Relaxed structures from a DFT study of interstitial N in Bi3SbTe6 (R-3m)

They can include metastable forms and reference structures, such as a clean host or a free molecule. Learned potentials proposed many of the starting structures, and made any amorphous part.

A periodic cell (Bi36NSb12Te72, charge -3), relaxed in r2SCAN+rVV10:
121
Lattice="-4.3691 -12.6126 10.4233 -13.1074 2.5225 10.4233 -13.1074 -2.5225 -10.4233" pbc="T T T"
Te -15.402 -3.793 -6.654
Te -10.921 -3.385 -6.463
Te -13.171 -2.481 -3.771
Te -15.386 -6.221 -3.743
Te -17.529 -2.578 -3.691
Te -8.704 -2.569 -3.712
Bi -15.305 -8.838 -2.163
Bi -13.146 -5.046 -2.064
Sb -8.742 -5.073 -2.009
Bi -19.713 -1.295 -1.992
Bi -15.333 -1.267 -2.012
Bi -10.94 -1.265 -2.042
Bi -6.511 -1.272 -2.024
Sb -17.565 -5.018 -1.934
Te -17.423 -7.587 -0.065
Te -15.27 -11.286 -0.049
Te -13.091 -7.556 -0.045
Te -19.724 -3.822 -0.003
Te -15.304 -3.776 0.002
Te -10.931 -3.775 -0.019
Te -6.553 -3.783 -0.021
Te -26.163 -0.011 0.019
Te -21.896 -0.028 0.016
Te -17.518 -0.022 0.047
Te -13.119 -0.008 0.001
Bi -19.651 -13.924 2.044
Bi -15.284 -13.755 1.992
Bi -21.893 -10.064 2.024
Sb -17.486 -10.092 1.962
Bi -13.09 -10.084 2.005
Bi -19.572 -6.36 1.974
Bi -15.286 -6.291 1.996
Bi -10.918 -6.293 1.984
Bi -6.583 -6.294 1.988
Sb -13.121 -2.508 1.973
Bi -8.726 -2.528 1.998
Sb -4.293 -2.504 2.023
Bi -17.572 -2.523 2.083
Bi -24.012 -5.889 2.312
Bi -25.861 -2.69 2.336
Sb -22.258 -2.751 2.51
N -23.99 -3.746 2.905
Te -17.49 -12.49 3.708
Te -24.107 -8.915 3.737
Te -19.587 -8.906 3.689
Te -15.356 -8.859 3.694
Te -10.85 -8.847 3.701
Te -13.112 -4.982 3.702
Te -4.389 -4.99 3.688
Te -15.243 -1.315 3.703
Te -10.98 -1.287 3.699
Te -6.488 -1.301 3.693
Te -21.839 -12.601 3.76
Te -13.1 -12.546 3.795
Te -17.457 -5.092 3.771
Te -8.731 -5.041 3.761
Te -26.51 -5.216 3.927
Te -21.518 -5.249 3.942
Te -19.6 -1.226 3.885
Te -21.877 -7.661 6.625
Te -13.106 -7.566 6.613
Te -4.386 -7.59 6.612
Te -15.329 -3.8 6.604
Te -10.984 -3.786 6.607
Te -13.132 -0.048 6.627
Te -8.728 0.007 6.584
Te -24.119 -11.376 6.727
Te -19.635 -11.337 6.699
Te -15.363 -11.312 6.683
Te -10.845 -11.316 6.69
Te -6.592 -11.318 6.703
Te -26.202 -7.702 6.675
Te -17.481 -7.663 6.684
Te -8.726 -7.639 6.685
Te -23.977 -3.753 6.66
Te -6.443 -3.762 6.667
Te -19.699 -3.726 6.721
Te -17.421 0.024 6.66
Bi -24.06 -6.354 8.347
Bi -19.681 -6.328 8.332
Sb -13.075 -2.515 8.348
Bi -8.76 -2.527 8.318
Bi -10.929 1.237 8.331
Bi -21.883 -10.123 8.395
Sb -17.483 -10.071 8.407
Bi -13.11 -10.066 8.366
Sb -8.714 -10.082 8.409
Bi -4.358 -10.113 8.432
Bi -15.238 -6.256 8.39
Bi -10.922 -6.294 8.387
Bi -6.566 -6.295 8.419
Bi -17.384 -2.493 8.422
Bi -15.265 1.251 8.423
Sb -26.234 -10.188 8.495
Te -11.004 -1.322 10.095
Te -13.108 -12.607 10.402
Te -8.712 -12.602 10.423
Te -24.033 -8.84 10.424
Te -19.682 -8.848 10.404
Te -15.307 -8.84 10.378
Te -10.924 -8.825 10.394
Te -6.554 -8.831 10.405
Te -17.528 -5.079 10.356
Te -21.862 -5.047 10.383
Te -13.089 -5.007 10.378
Te -8.759 -5.021 10.392
Te -15.218 -1.262 10.41
Bi -19.664 -11.351 12.447
Bi -15.291 -11.329 12.427
Sb -21.851 -7.581 12.402
Bi -17.479 -7.595 12.414
Sb -13.055 -7.512 12.431
Bi -15.338 -3.811 12.4
Bi -24.076 -11.428 12.517
Bi -10.895 -11.335 12.454
Te -21.853 -10 14.131
Te -13.111 -10.011 14.114
Te -15.251 -6.359 14.108
Te -19.713 -6.338 14.114
Te -17.472 -10.079 14.194
Te -15.222 -8.759 17.104

A periodic cell (Bi36NSb12Te72, charge -1), relaxed in r2SCAN+rVV10:
121
Lattice="-4.3691 -12.6126 10.4233 -13.1074 2.5225 10.4233 -13.1074 -2.5225 -10.4233" pbc="T T T"
Te -13.113 -2.516 -10.397
Te -15.385 -3.824 -6.68
Te -13.129 -2.485 -3.873
Te -15.48 -6.325 -3.822
Te -8.7 -2.57 -3.784
Te -17.471 -2.574 -3.728
Bi -13.199 -5.076 -2.172
Bi -10.941 -1.131 -2.163
Sb -8.581 -5.135 -2.139
Bi -15.262 -1.261 -2.05
Bi -15.296 -8.815 -2.043
Sb -17.45 -5.026 -1.991
Bi -19.651 -1.255 -2.021
Bi -6.567 -1.278 -2.025
Te -10.873 -3.797 -0.588
Te -15.236 -3.791 -0.057
Te -19.668 -11.344 0.019
Te -15.295 -11.335 -0.006
Te -21.84 -7.556 0.024
Te -17.472 -7.55 -0.001
Te -13.084 -7.508 -0.043
Te -8.764 -7.518 -0.024
Te -24.033 -3.765 0.029
Te -19.65 -3.768 0.003
Te -6.613 -3.792 0.01
Te -13.064 -0.012 -0.028
Te -8.79 -0.04 0.026
Te -4.393 0.001 0.039
N -10.989 -3.745 1.462
Bi -15.276 -13.84 2.042
Sb -17.476 -10.075 2.006
Bi -13.082 -10.046 2.029
Bi -19.642 -6.272 2.044
Bi -15.3 -6.286 1.991
Bi -6.58 -6.308 2.027
Sb -21.822 -2.503 2.011
Sb -4.429 -2.515 2.04
Bi -19.686 -13.861 2.053
Bi -21.849 -10.099 2.061
Bi -24.04 -6.283 2.055
Bi -10.92 -6.089 2.147
Sb -12.784 -2.705 2.136
Bi -26.22 -2.521 2.06
Bi -17.392 -2.497 2.072
Bi -8.933 -2.635 2.176
Te -17.48 -12.519 3.74
Te -6.633 -8.862 3.744
Te -19.595 -8.844 3.74
Te -15.352 -8.821 3.702
Te -10.862 -8.834 3.733
Te -21.83 -4.957 3.745
Te -4.414 -4.992 3.735
Te -23.961 -1.273 3.739
Te -19.688 -1.282 3.716
Te -21.871 -12.613 3.812
Te -13.099 -12.568 3.78
Te -24.093 -8.85 3.754
Te -26.225 -5.037 3.822
Te -17.439 -5.037 3.782
Te -15.262 -1.261 3.799
Te -6.528 -1.313 3.766
Te -8.698 -5.091 3.94
Te -13.164 -5.037 3.887
Te -10.973 -1.223 3.913
Te -15.36 -11.152 6.621
Te -21.831 -7.566 6.614
Te -4.383 -7.581 6.633
Te -23.939 -3.767 6.619
Te -19.572 -3.818 6.589
Te -24.084 -11.305 6.693
Te -19.59 -11.293 6.694
Te -10.87 -11.315 6.72
Te -6.627 -11.316 6.718
Te -8.755 -7.654 6.717
Te -26.214 -7.63 6.676
Te -17.473 -7.614 6.707
Te -13.095 -7.574 6.665
Te -15.232 -3.72 6.729
Te -10.985 -3.742 6.728
Te -6.518 -3.737 6.71
Te -13.133 -0.056 6.727
Te -17.493 0.02 6.655
Te -8.726 0.019 6.653
Sb -26.211 -10.074 8.412
Bi -21.832 -10.064 8.389
Sb -17.481 -10.089 8.449
Bi -13.122 -10.098 8.422
Sb -8.756 -10.1 8.445
Bi -4.372 -10.069 8.405
Bi -24.009 -6.287 8.359
Bi -19.669 -6.323 8.405
Bi -15.288 -6.305 8.376
Bi -10.94 -6.309 8.421
Bi -6.554 -6.308 8.374
Bi -17.498 -2.494 8.418
Bi -8.722 -2.498 8.419
Bi -15.325 1.262 8.419
Bi -10.916 1.263 8.401
Sb -13.115 -2.515 8.457
Te -26.215 -12.596 10.428
Te -21.823 -12.599 10.424
Te -24.033 -8.805 10.412
Te -19.662 -8.818 10.419
Te -17.489 -5.035 10.447
Te -15.299 -1.256 10.448
Te -15.296 -8.827 10.458
Te -10.932 -8.828 10.455
Te -13.11 -5.034 10.453
Bi -24.027 -11.321 12.449
Sb -21.869 -7.533 12.442
Bi -19.632 -11.402 12.507
Bi -10.947 -11.381 12.493
Bi -15.312 -11.331 12.464
Bi -17.498 -7.583 12.477
Sb -13.114 -7.559 12.46
Bi -15.293 -3.766 12.484
Te -21.836 -9.995 14.138
Te -17.485 -10.085 14.244
Te -13.127 -10.013 14.179
Te -15.254 -6.336 14.178
Te -15.24 -8.787 17.126

A periodic cell (Bi36NSb12Te72, charge +1), relaxed in r2SCAN+rVV10:
121
Lattice="-4.3691 -12.6126 10.4233 -13.1074 2.5225 10.4233 -13.1074 -2.5225 -10.4233" pbc="T T T"
Te -15.318 -3.825 -6.71
Te -17.455 -2.601 -3.759
Te -13.075 -2.536 -3.802
Te -10.879 -6.275 -3.665
Te -15.364 -6.23 -3.729
Te -8.723 -2.585 -3.729
Bi -15.308 -8.769 -2.103
Bi -19.667 -1.248 -2.114
Sb -17.477 -5.031 -2.048
Bi -13.087 -4.989 -1.979
Sb -8.713 -5.029 -1.988
Bi -15.264 -1.257 -2.033
Bi -10.912 -1.254 -2.044
Bi -6.534 -1.257 -2.039
Te -19.657 -11.34 0.016
Te -13.136 -7.565 0.018
Te -8.747 -7.558 -0.007
Te -21.861 -7.537 0.023
Te -19.664 -3.777 0.03
Te -15.292 -3.782 0
Te -10.916 -3.765 -0.001
Te -6.55 -3.769 -0.007
Te -17.469 -0.015 -0.028
Te -15.3 -11.352 0.061
Te -17.542 -7.531 0.091
Sb -21.677 -2.29 1.699
Bi -15.251 -13.732 1.894
Bi -19.644 -13.87 2.018
Bi -21.844 -10.104 2.012
Sb -17.486 -10.042 2.037
Bi -10.909 -6.274 2.034
Bi -6.57 -6.287 2.02
Bi -26.201 -2.584 2.021
Sb -13.086 -2.504 2.005
Bi -8.712 -2.509 2.04
Sb -4.348 -2.513 1.996
Bi -13.071 -10.05 2.067
Bi -24.082 -6.361 2.09
Bi -19.674 -6.289 2.101
Bi -15.301 -6.271 2.062
Bi -17.416 -2.504 2.069
N -22.641 -3.386 3.161
Te -17.429 -12.562 3.699
Te -24.136 -8.894 3.713
Te -15.345 -8.841 3.749
Te -10.836 -8.833 3.74
Te -6.616 -8.848 3.715
Te -13.097 -4.95 3.738
Te -4.38 -4.968 3.713
Te -15.199 -1.271 3.74
Te -10.975 -1.28 3.721
Te -6.476 -1.287 3.73
Te -19.676 -1.24 3.665
Te -21.824 -12.609 3.78
Te -13.1 -12.604 3.767
Te -19.628 -8.851 3.762
Te -26.291 -5.066 3.776
Te -17.483 -5.018 3.824
Te -8.733 -5.028 3.788
Te -23.817 -1.805 3.856
Te -22.087 -5.158 4.083
Te -24.082 -11.3 6.647
Te -21.879 -7.594 6.64
Te -13.104 -7.558 6.627
Te -4.396 -7.557 6.648
Te -26.255 -7.488 6.627
Te -17.478 0.01 6.619
Te -8.74 -0.006 6.593
Te -19.604 -11.325 6.686
Te -15.347 -11.309 6.682
Te -10.86 -11.303 6.694
Te -6.618 -11.303 6.694
Te -17.482 -7.634 6.687
Te -8.735 -7.626 6.712
Te -6.489 -3.757 6.696
Te -19.734 -3.732 6.685
Te -15.218 -3.732 6.702
Te -10.98 -3.746 6.684
Te -13.111 -0.063 6.672
Sb -26.208 -10.058 8.317
Bi -21.832 -10.096 8.411
Sb -17.474 -10.085 8.404
Bi -13.113 -10.07 8.38
Sb -8.747 -10.087 8.425
Bi -4.379 -10.097 8.375
Bi -24.045 -6.311 8.406
Bi -19.679 -6.3 8.367
Bi -15.283 -6.296 8.379
Bi -10.939 -6.305 8.396
Bi -6.565 -6.308 8.419
Bi -17.466 -2.498 8.38
Sb -13.079 -2.491 8.405
Bi -8.761 -2.509 8.369
Bi -15.305 1.255 8.378
Bi -10.913 1.251 8.357
Te -26.188 -12.393 10.219
Te -17.476 -12.609 10.41
Te -13.101 -12.6 10.419
Te -8.729 -12.604 10.423
Te -24.037 -8.805 10.409
Te -19.673 -8.826 10.404
Te -15.313 -8.829 10.403
Te -10.928 -8.819 10.425
Te -17.509 -5.051 10.388
Te -13.119 -5.038 10.42
Te -15.303 -1.258 10.405
Te -10.893 -1.224 10.376
Te -13.091 2.514 10.414
Bi -19.638 -11.329 12.436
Bi -15.294 -11.33 12.444
Bi -17.483 -7.565 12.446
Sb -13.141 -7.571 12.392
Sb -21.837 -7.537 12.407
Bi -15.322 -3.786 12.421
Bi -23.99 -11.27 12.452
Bi -10.902 -11.337 12.456
Te -21.828 -9.989 14.145
Te -13.114 -10.009 14.139
Te -15.252 -6.333 14.133
Te -17.479 -10.075 14.2
Te -15.251 -8.762 17.077

A periodic cell (Bi18NSb6Te36, charge -1), relaxed in r2SCAN+rVV10 with forces of up to 0.18 eV/Å left:
61
Lattice="-4.3691 -2.5225 -10.4233 8.7383 5.045 -10.4233 0 -15.1351 0" pbc="T T T"
Bi 4.384 -0.018 -18.872
Sb 4.362 -7.57 -18.833
Te 2.159 1.226 -17.166
Te 4.411 -10.055 -17.135
Te 2.238 -6.294 -17.13
Te 4.219 -2.444 -16.95
Te 0.01 -12.733 -14.306
Te 2.361 -8.729 -14.33
Te 0.025 -5.034 -14.282
Te 4.402 2.527 -14.3
Te 6.545 -8.785 -14.19
Te 4.404 -5.078 -14.181
Te 2.097 -1.225 -14.157
Te 6.583 -1.204 -14.154
Bi -1.938 -11.215 -12.568
Bi 2.041 -11.205 -12.595
Bi 0.06 -7.773 -12.599
Bi 6.518 -11.351 -12.51
Bi -2.138 -3.847 -12.481
Bi 2.171 -3.818 -12.497
Bi 6.629 -3.762 -12.482
Bi 4.346 0.07 -12.493
Sb 4.437 -7.53 -12.446
Sb 0.01 -0.009 -12.425
N 0.077 -10.066 -11.877
Te 6.575 -6.3 -10.453
Te 0.011 -2.533 -10.464
Te 6.55 1.271 -10.464
Te -2.152 -13.832 -10.414
Te 2.132 -13.802 -10.448
Te -4.314 -10.085 -10.405
Te 4.32 -10.064 -10.443
Te -2.148 -6.392 -10.444
Te 2.19 -6.364 -10.446
Te 4.368 -2.517 -10.434
Te -0.027 -10.094 -9.823
Sb 4.339 -12.597 -8.417
Bi 6.549 -8.832 -8.421
Sb 0.002 -5.078 -8.412
Bi 4.371 -5.05 -8.427
Bi -2.168 -1.274 -8.427
Bi 2.172 -1.238 -8.44
Bi 6.549 -1.246 -8.423
Bi -0.026 -12.76 -8.256
Bi 2.3 -8.769 -8.261
Bi -2.341 -8.775 -8.24
Te -2.111 -3.849 -6.725
Te 2.148 -3.794 -6.743
Te 4.35 0.091 -6.721
Te -2.287 -11.412 -6.616
Te 2.263 -11.397 -6.621
Te 0.005 -7.479 -6.626
Te 4.491 -7.499 -6.532
Te -0.011 -0.163 -6.53
Te 2.094 -6.242 -3.883
Te 0.049 -10.064 -3.826
Te -0.008 -2.626 -3.737
Te 2.247 1.247 -3.734
Bi 0.058 -12.564 -2.07
Sb 0.006 -5.037 -1.997
Te 0.004 -0.009 -0.012

A periodic cell (Bi18NSb6Te36, charge -1), relaxed in r2SCAN+rVV10 with forces of up to 0.24 eV/Å left:
61
Lattice="-4.3691 -2.5225 -10.4233 8.7383 5.045 -10.4233 0 -15.1351 0" pbc="T T T"
Sb 4.351 -7.6 -18.913
Bi 4.349 -0.019 -18.851
Te 4.362 -10.055 -17.152
Te 2.284 -6.386 -17.181
Te 2.063 1.136 -17.176
Te 4.39 -2.503 -17.049
Te 6.492 -8.773 -14.256
Te 4.389 2.524 -14.303
Te -0.047 -12.677 -14.225
Te 2.243 -8.783 -14.221
Te 4.373 -5.033 -14.25
Te 2.169 -1.223 -14.188
Te 6.63 -1.196 -14.21
Te 0.02 -5.14 -14.128
Bi 2.209 -11.353 -12.572
Sb -0.007 -15.13 -12.508
Bi -2.23 -11.339 -12.476
Sb 4.405 -7.574 -12.492
Bi 2.232 -3.775 -12.452
Bi 6.565 -3.763 -12.537
Bi 4.393 0.039 -12.497
Bi 6.582 3.79 -12.522
Bi 0.005 -7.678 -12.395
Bi -2.122 -3.767 -12.434
Te 2.082 -13.864 -10.593
Te 4.382 -9.974 -10.599
Te -2.184 -13.897 -10.49
Te -2.184 -6.33 -10.465
Te 6.564 -6.31 -10.467
Te 6.606 1.295 -10.518
Te -0.011 -10.139 -10.44
Te 2.2 -6.325 -10.443
Te 0.072 -2.487 -10.416
Te 4.407 -2.516 -10.437
Te 8.665 -2.488 -10.399
Sb 4.299 2.44 -8.573
Bi -0.038 -12.655 -8.365
Bi 2.178 -8.864 -8.379
Bi 6.52 -8.864 -8.436
Bi -2.234 -8.841 -8.412
Bi 4.34 -5.078 -8.41
Sb 0.038 -5.048 -8.422
Bi -2.145 -1.276 -8.414
Bi 2.435 -1.017 -8.369
Bi 6.392 -1.192 -8.205
N 4.194 0.478 -7.967
Te 2.107 -3.838 -6.76
Te -2.261 -11.397 -6.698
Te 2.238 -11.442 -6.704
Te 0.004 -7.527 -6.708
Te -2.114 -3.821 -6.715
Te 4.366 -7.6 -6.64
Te 0.035 -0.005 -6.634
Te 4.429 -0.449 -6.055
Te -0.001 -10.081 -3.864
Te 2.141 -6.291 -3.774
Te 0.059 -2.578 -3.789
Te 2.221 1.255 -3.822
Bi 0.007 -12.591 -2.114
Sb 0.025 -4.997 -2.041
Te 0.008 -15.121 -0.032

A periodic cell (Bi18NSb6Te36, charge +2, net moment 1 μB), relaxed in HSE06 with forces of up to 0.13 eV/Å left:
61
Lattice="-4.3691 -2.5225 -10.4233 8.7383 5.045 -10.4233 0 -15.1351 0" pbc="T T T"
Sb 4.337 -7.552 -18.816
Bi 4.417 -0.012 -18.816
Te 2.177 -13.813 -17.239
Te 4.34 -10.018 -17.115
Te 2.217 -6.334 -17.09
Te 4.337 -2.523 -17.051
Te 4.341 -5.015 -14.262
Te 4.326 -12.623 -14.242
Te 2.217 -8.817 -14.171
Te 6.483 -8.776 -14.227
Te -0.018 -5.083 -14.196
Te 6.584 -1.189 -14.183
Te -0.065 -12.714 -14.107
Te 2.067 -1.202 -14.149
Bi 6.551 -11.32 -12.56
Sb 4.4 -7.513 -12.571
Bi -2.217 -11.394 -12.451
Bi 2.186 -11.36 -12.476
Bi 6.521 -3.752 -12.504
Bi 2.163 -3.714 -12.54
Bi 4.353 0.031 -12.475
Sb 0.006 -15.116 -12.369
Bi -0.009 -7.623 -12.441
Bi -2.189 -3.84 -12.436
Te 4.377 -9.887 -10.614
Te 6.515 -6.239 -10.47
Te 8.695 5.02 -10.467
Te -2.254 -13.883 -10.409
Te -0.037 -10.125 -10.408
Te -2.2 -6.363 -10.42
Te 2.153 -6.366 -10.357
Te -0.052 -2.59 -10.425
Te 4.328 -2.53 -10.429
Te 8.63 -2.486 -10.359
Te 2.21 1.274 -10.383
Te 6.513 1.275 -10.394
Sb 4.588 -12.361 -8.732
Bi 2.178 -8.7 -8.512
Bi -0.051 -12.732 -8.366
Bi -2.228 -8.855 -8.369
Bi 6.573 -8.728 -8.44
Sb -0.065 -5.084 -8.386
Bi 4.354 -5.034 -8.368
Bi 2.041 -1.363 -8.401
Bi -2.26 -1.309 -8.39
Bi 6.546 -1.305 -8.358
N 3.782 1.83 -7.025
Te -2.254 -11.411 -6.675
Te 4.352 -7.565 -6.684
Te 0.004 -7.528 -6.716
Te 2.083 -3.852 -6.685
Te -2.156 -3.835 -6.659
Te -0.11 -0.093 -6.652
Te 2.33 -11.945 -6.532
Te 4.028 -0.096 -6.415
Te -0.016 -10.095 -3.793
Te -0.016 -2.608 -3.783
Te 2.09 -6.295 -3.733
Te 2.244 1.261 -3.608
Sb 0.026 -5.047 -2.105
Bi -0.029 -12.577 -2.019

A periodic cell (Bi18NSb6Te36, charge +1), relaxed in HSE06 with forces of up to 0.15 eV/Å left:
61
Lattice="-4.3691 -2.5225 -10.4233 8.7383 5.045 -10.4233 0 -15.1351 0" pbc="T T T"
Sb 4.34 -7.55 -18.834
Bi 4.406 -0.017 -18.812
Te 2.154 -13.849 -17.217
Te 4.339 -10.014 -17.134
Te 2.222 -6.324 -17.09
Te 4.345 -2.513 -17.053
Te 4.358 -4.97 -14.284
Te 4.335 -12.614 -14.237
Te 2.205 -8.816 -14.188
Te 6.484 -8.774 -14.231
Te -0.012 -5.089 -14.173
Te 2.082 -1.204 -14.164
Te 6.588 -1.184 -14.177
Te -0.059 -12.699 -14.115
Sb 4.398 -7.525 -12.58
Bi 2.201 -11.363 -12.474
Bi 6.553 -11.305 -12.535
Bi 2.192 -3.71 -12.546
Bi 6.523 -3.747 -12.507
Bi 4.344 0.05 -12.473
Sb 0.024 -15.098 -12.382
Bi -2.216 -11.39 -12.43
Bi 0 -7.621 -12.439
Bi -2.171 -3.812 -12.423
Te 4.394 -9.851 -10.662
Te 2.143 -13.893 -10.462
Te 8.695 -10.112 -10.463
Te 6.52 -6.246 -10.463
Te -2.245 -13.884 -10.417
Te -0.03 -10.127 -10.396
Te -2.199 -6.356 -10.418
Te 2.159 -6.365 -10.356
Te -0.018 -2.568 -10.401
Te 4.335 -2.522 -10.413
Te 8.633 -2.483 -10.362
Te 6.478 1.293 -10.369
Sb 4.519 -12.363 -8.687
Bi 2.189 -8.713 -8.529
Bi -2.228 -8.848 -8.381
Bi 6.565 -8.746 -8.443
Sb -0.059 -5.079 -8.401
Bi 4.373 -5.037 -8.372
Bi -2.229 -1.308 -8.395
Bi -0.043 -12.711 -8.321
Bi 2.105 -1.363 -8.301
Bi 6.516 -1.276 -8.333
N 3.549 1.669 -7.229
Te -2.258 -11.398 -6.67
Te 4.352 -7.57 -6.687
Te 0.017 -7.539 -6.731
Te 2.086 -3.88 -6.676
Te -2.147 -3.835 -6.67
Te -0.104 -0.092 -6.616
Te 2.337 -11.952 -6.513
Te 4.094 -0.102 -6.339
Te -0.012 -10.095 -3.782
Te -0.003 -2.597 -3.767
Te 2.088 -6.291 -3.72
Te 2.212 1.236 -3.657
Sb 0.021 -5.035 -2.104
Bi -0.003 -12.589 -2.026

A periodic cell (Bi18NSb6Te36, charge -1), relaxed in HSE06 with forces of up to 0.17 eV/Å left:
61
Lattice="-4.3691 -2.5225 -10.4233 8.7383 5.045 -10.4233 0 -15.1351 0" pbc="T T T"
Te 4.369 -5.042 -20.823
Sb 4.334 -7.59 -18.802
Bi 4.437 0 -18.751
Te 2.15 -13.884 -17.149
Te 4.413 -10.039 -17.146
Te 2.222 -6.365 -17.123
Te 4.345 -2.541 -17.049
Te 0.011 -5.025 -14.265
Te 4.383 -12.576 -14.159
Te 6.666 -8.868 -14.243
Te 2.274 -8.813 -14.207
Te 4.436 -5.097 -14.21
Te 2.145 -1.048 -14.223
Te 0.002 -12.678 -14.093
Te 6.59 -1.201 -14.14
Bi -0.06 -7.6 -12.58
Sb 4.573 -7.626 -12.569
Bi 2.226 -3.618 -12.593
Bi 2.222 -11.315 -12.461
Bi -2.119 -3.797 -12.458
Bi 6.585 -3.775 -12.483
Bi -2.159 -11.356 -12.424
Sb 0.026 0.002 -12.385
Bi 4.409 0.033 -12.424
Bi 6.561 3.782 -12.406
Te 2.28 -6.285 -11.007
Te 6.536 -6.314 -10.455
Te -2.157 -13.876 -10.429
Te 2.192 -13.86 -10.388
Te 0.02 -10.024 -10.405
Te 4.363 -10.011 -10.418
Te -2.126 -6.341 -10.447
Te 0.083 -2.559 -10.437
Te -4.339 -2.534 -10.394
Te 4.36 -2.548 -10.444
Te 6.579 1.268 -10.428
N 2.091 -6.308 -8.963
Bi 0.014 -12.608 -8.381
Sb 4.359 -12.578 -8.394
Bi -2.239 -8.857 -8.395
Bi 6.56 -8.834 -8.416
Bi 6.541 -1.283 -8.383
Bi 2.186 -1.245 -8.414
Sb 0.313 -5.274 -8.259
Bi 4.143 -5.199 -8.275
Bi -2.145 -1.335 -8.344
Bi 2.151 -8.635 -8.233
Te -2.261 -11.406 -6.693
Te 2.252 -11.391 -6.68
Te 0.036 0.001 -6.656
Te 4.384 0.113 -6.727
Te -2.182 -3.791 -6.606
Te -0.082 -7.582 -6.504
Te 4.433 -7.598 -6.5
Te 2.175 -3.759 -6.529
Te 0.034 -10.115 -3.756
Te 2.03 -6.329 -3.801
Te -0.002 -2.586 -3.674
Te 2.289 1.289 -3.675
Bi 0.043 -12.601 -1.998
Sb 0.039 -5.025 -1.983

A periodic cell (Bi18NSb6Te36, charge -3), relaxed in HSE06 with forces of up to 0.16 eV/Å left:
61
Lattice="-4.3691 -2.5225 -10.4233 8.7383 5.045 -10.4233 0 -15.1351 0" pbc="T T T"
Sb 4.421 -7.578 -18.814
Bi 4.291 -0.02 -18.807
Te 2.259 -6.334 -17.169
Te 4.315 -10.011 -17.145
Te 4.418 -2.546 -17.118
Te 2.221 1.283 -17.063
Te 4.441 2.565 -14.309
Te 0.029 -12.675 -14.243
Te 2.266 -8.71 -14.195
Te -0.008 -5.065 -14.167
Te 2.146 -1.204 -14.244
Te 6.696 -1.25 -14.194
Te 6.473 -8.761 -14.13
Te 4.358 -5.062 -14.146
Bi 2.242 -11.345 -12.567
Bi 4.403 0.048 -12.567
Bi -2.152 -11.358 -12.498
Bi 2.195 -3.752 -12.498
Sb 0.047 0.028 -12.525
Bi 6.558 3.786 -12.493
Bi 0.005 -7.616 -12.424
Sb 4.39 -7.587 -12.395
Bi -2.118 -3.751 -12.416
Bi 6.514 -3.755 -12.424
Te 2.203 1.273 -10.774
Te -4.287 -10.136 -10.469
Te 0.071 -10.146 -10.457
Te 4.361 -10.075 -10.502
Te -2.181 -6.32 -10.451
Te 6.542 -6.296 -10.45
Te 2.186 -6.213 -10.469
Te 4.355 -2.432 -10.458
Te 6.563 1.247 -10.5
Te 8.695 5.021 -10.456
Te -2.115 -13.903 -10.432
Te 0.01 -2.447 -10.43
Bi 2.183 -8.727 -8.467
Bi 6.641 -1.314 -8.467
Bi -2.272 -16.445 -8.422
Bi -2.158 -8.891 -8.417
Bi 6.497 -8.887 -8.383
Sb 0.016 -4.995 -8.392
Bi 4.328 -4.991 -8.418
Bi 0.28 -12.86 -8.075
Bi 2.111 -0.898 -8.074
Sb 3.832 2.211 -8.061
N 2.129 1.228 -7.506
Te -2.31 -11.366 -6.671
Te 0.014 -7.49 -6.747
Te 4.372 -7.514 -6.694
Te -2.144 -3.866 -6.722
Te 2.108 -3.887 -6.671
Te 2.176 -11.004 -6.56
Te 4.666 -0.182 -6.56
Te -0.366 -0.21 -6.422
Te 2.196 1.268 -3.766
Te -0.022 -10.087 -3.742
Te 2.165 -6.307 -3.723
Te 0.019 -2.626 -3.707
Bi 0.062 -12.571 -1.992
Sb -0.007 -5.016 -1.971

A periodic cell (Bi18NSb6Te36, charge +3), relaxed in HSE06:
61
Lattice="-4.3691 -2.5225 -10.4233 8.7383 5.045 -10.4233 0 -15.1351 0" pbc="T T T"
Te 4.338 -5.042 -20.793
Sb 4.363 -7.62 -18.78
Bi 4.38 -0.048 -18.789
Te 2.116 -13.91 -17.135
Te 4.379 -10.052 -17.109
Te 2.261 -6.336 -17.117
Te 4.347 -2.554 -17.055
Te 0.058 -12.67 -14.161
Te 4.394 -12.596 -14.22
Te 2.259 -8.806 -14.188
Te 6.449 -8.791 -14.164
Te -0.005 -5.062 -14.215
Te 4.352 -5.114 -14.17
Te 2.164 -1.184 -14.158
Te 6.611 -1.211 -14.189
Bi -2.125 -11.384 -12.529
Bi 2.238 -11.292 -12.466
Bi 0.019 -7.576 -12.497
Sb 4.366 -7.56 -12.469
Bi -2.18 -3.956 -12.453
Bi 6.555 -3.764 -12.499
Bi 2.186 -3.72 -12.528
Bi 4.449 0.018 -12.466
Bi 6.524 3.764 -12.508
Sb 0.178 0.102 -12.379
Te -2.181 -6.304 -10.466
Te 6.556 -6.303 -10.465
Te 2.124 1.227 -10.483
Te -2.205 -13.869 -10.426
Te -0.022 -10.087 -10.429
Te 4.386 -10.076 -10.427
Te 2.171 -6.337 -10.37
Te -4.315 -2.491 -10.353
Te -0.005 -2.542 -10.424
Te 4.359 -2.543 -10.429
Te 6.574 1.269 -10.426
Bi -0.076 -12.625 -8.461
Bi 2.171 -8.67 -8.503
Bi 6.689 -1.354 -8.509
Bi -2.271 -1.31 -8.523
Bi 2.136 -1.321 -8.463
Sb 4.43 -12.574 -8.422
Bi 6.52 -8.793 -8.366
Sb -0.047 -5.028 -8.356
Bi -2.18 -8.861 -8.31
Bi 4.341 -5.028 -8.309
Te -2.254 -11.398 -6.678
Te 0.011 -7.488 -6.69
Te -2.147 -3.793 -6.687
Te 2.109 -3.818 -6.678
Te 2.246 -11.67 -6.634
Te 4.332 -7.574 -6.631
Te 4.113 0.221 -6.625
Te 0.274 0.157 -6.512
N 2.228 1.287 -5.906
Te -0.018 -10.083 -3.793
Te 2.115 -6.287 -3.746
Te -0.017 -2.633 -3.742
Te 2.257 1.304 -3.742
Bi -0.147 -12.52 -2.028
Sb 0.003 -5.05 -2.045
